Computed values

| Crystal | Space group | Case | Functional | Result |
|---|---|---|---|---|
| Fe4Co2PdNi | #99 | at p = 4 GPa | GGA-PBEsol | cell length a 2.652 Å; unit cell dimension c 12.87 Å; D_calc 9.292 g cm⁻³; avg. NN distance r_NN 2.441 Å; min. Fe–1NN distance 2.373 Å; d_max from Fe to its first coordination shell 3.004 Å |
| MnCo3Al2 | #164 | uniaxial strain ε = -1.5% along [0001] | GGA-PBEsol | cell length a 3.993 Å; unit cell dimension c 9.624 Å; D_calc 7.142 g cm⁻³; avg. NN distance r_NN 2.396 Å; min. Co–1NN distance 2.382 Å; d_max from Co to its first coordination shell 2.447 Å |
| In2Ga4TeS3Se2 | #8 | - | HSE06+D3 | cell length a 17.12 Å; lattice constant b 3.809 Å; unit cell dimension c 10.10 Å; D_calc 4.666 g cm⁻³; avg. NN distance r_NN 2.445 Å; lattice parameter β (conventional cell) 105.8 degrees |
| CaBi2S4 | #166 | - | r2SCAN+D3(BJ) | cell length a 4.018 Å; unit cell dimension c 37.97 Å; D_calc 5.501 g cm⁻³; avg. NN distance r_NN 2.764 Å |